Calculated properties

1. Pt6Ni5P(001) surface (space group Immm), 11.5 Å thick layer: DFT-HSE06 computed band gap 0.00 eV
2. Co2Ga2Sn(0001) surface (space group P-3m1), 9.7 Å thick layer: DFT-r2SCAN density of states within about 0.2 eV of the Fermi level 0.706 states/eV per atom
3. Hf2Te3SCl4 (space group Cm): r2SCAN+D3(BJ) mean distance from S to its nearest neighbour 2.410 Å, mean distance from Te to its nearest neighbour 2.606 Å
4. AgHg2InS4 (space group I-42m), Al substituting for Hg, 1 in 8: DFT-HSE06 computed widest gap near the Fermi level 0.994 eV, computed gap between filled and empty levels 0.000 eV
5. LiSn3BiTe5(11-20) surface (space group R3m), 8.8 Å thick layer: DFT-PBEsol ionization energy 4.55 eV
6. Ga2AlAsP2 (space group C2221): GFN1-xTB (tight binding) bulk modulus 62 GPa
7. Sr2MgS3(10-10) surface (space group P-3m1), 14.0 Å thick layer: HISS computed band gap 2.88 eV
8. ordered In0.5Ga0.5As(100) surface (space group P-4m2), 10.4 Å thick layer: HISS (remark: doubtful: it includes the strain energy of another functional's geometry) surface energy 0.66 J/m²
9. CoPd2Ni4(11-20) surface (space group R3m), 3.9 Å thick layer: DFT-PBEsol surface energy 2.27 J/m²
10. Rh5Zn, thin film exposing the (101) face, ~10 Å thick ({331} of the parent cubic lattice): DFT-r2SCAN work function 4.61 eV
11. ZrNb2VN4(100) surface (space group Imm2), 7.4 Å thick layer: MACE-MPA-0 (machine-learned potential) surface energy 1.83 J/m²
12. YNiZn3(001) surface (space group P21/m), 13.0 Å thick layer: vdW-DF (remark: doubtful: it includes the strain energy of another functional's geometry) surface energy 1.43 J/m²